{"formula": "baddeleyite (zirconia)", "case": "oxygen interstitial, charge 0, at a 3-fold site of O, C1 symmetry", "xc": "PBEsol at r2SCAN's lattice", "oxygen–oxygen bond distance in the defect centre [Å]": 1.467}
{"formula": "α-alumina", "sg": "R-3c, rhombohedral", "case": "vacancy–fluorine defect pair (V_Al–F_O), charge -2, atom: F with 3 Al at 1.87 to 2.09 Å, part of the defect", "xc": "r2SCAN ΔSCF", "remark": "such values missed their lab check, which had only other elements", "F 1s BE shift referenced to the fluorine-on-oxygen defect with charge +1 [eV]": -1.37, "F 1s initial-state CLS vs. F_O (q = +1) [eV]": -1.59, "F 1s XPS shift due to final-state effects (referenced to fluorine substituting for oxygen in the +1 charge state) [eV]": 0.22}
{"formula": "orthorhombic-phase Hf0.5Zr0.5O2 with TiN(111) top and bottom electrodes and 5.6 O atoms added per nm²", "case": "Al on N's site (in the electrode's outer plane that the polarization points towards; nearest its centre are Al at 0.0 Å, O at 1.9 Å and N at 1.9 Å) in a stack", "xc": "PBEsol on r2SCAN geometries", "remark": "atoms' shifts narrowly missed their lab check; one small model of the interface; the oxide has a head-to-head domain wall; includes a wider rearrangement of the stack; atoms move off their sites", "initial-state O 1s binding energy shift due to the defect, for a single atom 1.9 Å from the defect centre [eV]": 0.10, "initial-state N 1s binding energy shift due to the defect, for a single atom 1.9 Å from the defect centre [eV]": -0.26, "initial-state N 1s binding energy shift due to the defect, for a single atom 2.0 Å from the defect centre [eV]": -0.18, "initial-state O 1s binding energy shift due to the defect, for a single atom 2.1 Å from the defect centre [eV]": 0.48, "initial-state O 1s binding energy shift due to the defect, for a single atom 2.7 Å from the defect centre [eV]": -0.25, "initial-state Ti 2p core-level shift (CLS) in binding energy due to the defect for a single atom at 2.8 Å from its centre (lower in value of 2 inequivalent sites there) [eV]": -0.41}
{"formula": "the reaction SiH2I2* → SiH2I* + I* on Si/Ti-terminated C54-TiSi2(131) (axes a < b < c)", "xc": "RPBE//rev-vdW-DF2", "remark": "it probably has a faster way to split", "E_TS − E(gas-phase reactant) [eV]": -0.91}
{"formula": "amorphous In-Ga-Zn-O (In:Ga:Zn = 1:1:4)", "case": "In atom (bonded to 4 O; 3.40 Å from the defect) at an O vacancy holding one H (charge +1; as H on metal; the missing O was bonded to 4 Zn; nearest metals Zn at 1.9 Å, Zn at 2.1 Å, Zn at 2.4 Å, Zn at 2.8 Å and Zn at 2.9 Å)", "xc": "HSE06 on r2SCAN geometries", "remark": "such values missed their lab check, which had only other elements; a learned potential made the glass", "¹¹⁵In NQCC (C_Q) [MHz]": -150}
{"formula": "methylated amorphous SiO2 (a model of SiOCH), with 2.8 Si-CH3 and 1.4 OH per nm², carrying the product of O-H* + Ru(tmm)(CO)3 → O-Ru(CO)3(tmm·H)*", "case": "reaction Ru(CO)3(tmm·H)* + H2 → Ru(CO)2(tmm·H)(H2)* + CO, 1.45 nm² cell, gas at 10 Pa", "xc": "transition-state theory on optB88-vdW//r2SCAN+rVV10", "remark": "not checked against measurements; a lower path may exist; one patch of a glass that a learned potential made; the precursor's own reaction is doubtful; the slab may have a lower form; with estimated vibrations", "lg(r_net / s⁻¹) per site, competing pathways excluded, T = 150 °C": -16.0, "lg(r_net / s⁻¹) per site, competing pathways excluded, T = 250 °C": -12.4, "lg(r_net / s⁻¹) per site, competing pathways excluded, T = 350 °C": -10.0, "lg(r_net / s⁻¹) per site, competing pathways excluded, T = 450 °C": -8.2}
{"formula": "RuB2 (ruthenium diboride)", "sg": "Pmmn, orthorhombic", "case": "r2SCAN structure, axes a < c < b", "xc": "r2SCAN meta-GGA", "ρ₀λ product along a (constant mean free path approximation) [×10⁻¹⁶ Ω m²]": 26.4, "resistivity–mean free path product for transport along b, constant-λ approximation [×10⁻¹⁶ Ω m²]": 13.5, "ρλ along the c axis at constant λ [×10⁻¹⁶ Ω m²]": 24.1, "ρλ product (constant mean free path, from the direction-averaged conductivity) [×10⁻¹⁶ Ω m²]": 19.6}
{"formula": "gas-phase reaction Zn(NEtMe)2 + H2O → Zn(NEtMe)(OH) + HNEtMe", "xc": "PBE0-D3(BJ)", "imaginary frequency of the transition state (absolute value) [cm^-1]": 922, "TS O-H bond distance (cleaving bond) [Å]": 1.165, "TS Zn-N bond distance (cleaving bond) [Å]": 1.946, "transition-state N-H bond length (bond being formed) [Å]": 1.361, "transition-state Zn-O bond length (bond being formed) [Å]": 2.096}